| crystal | space group | functional | bulk elastic modulus [GPa] |
|---|---|---|---|
| Hf5BN4 | I4/m | PET-OMAD-S (machine-learned potential) | 238 |